First-principles data

With r2SCAN+rVV10, we obtain for P-6m2 WC(10-10) on I-43d Sc4C3(110) (remark: this method failed a lab check: work of separation) a W_sep of 3.13 J/m^2.
Calculations on the GaN(0001)–LaRh3 interface with r2SCAN with HSE06 band edges (remark: this method failed its lab check) yield an n-type Schottky barrier of 0.76 eV and a p-type Schottky barrier of 2.40 eV.
Calculations on R-3m As(0001) on Fm-3m ScN(100) with r2SCAN+rVV10 yield a minimum interfacial distance of 2.99 Å and an interface dipole (ID) of 0.63 eV.
With r2SCAN+rVV10 with HSE06 band edges, we obtain for the Bi2O2Te(103)/RbPrSe2(10-11) interface (remark: 4f levels left out) a valence band step from RbPrSe2 to Bi2O2Te of 0.78 eV.
With r2SCAN+rVV10 with HSE06 band edges, we obtain for the cubic ZnS(100)/Cu2ZnGeS4(001) interface a valence band step from Cu2ZnGeS4 to ZnS of -0.10 eV and a conduction band step from Cu2ZnGeS4 to ZnS of 1.64 eV.
With r²SCAN, we obtain for the Si(110)–Zr5Si3 interface, with Sr segregation an interface energy of 0.75 J/m^2.
With r2SCAN+rVV10, we obtain for a film of FePt(100) on V3Ge(110) a W_sep of 6.09 J/m^2, a minimum interfacial distance of 2.40 Å and a work function difference (FePt minus V3Ge) of 0.80 eV.
With r²SCAN, we obtain for SiN0.8O0.8 deposited on InP (remark: a learned potential made the glass; this method failed its lab check) a mass density of the insulator of 2.489 g/cm³ and an insulator ε_∞ of 2.884.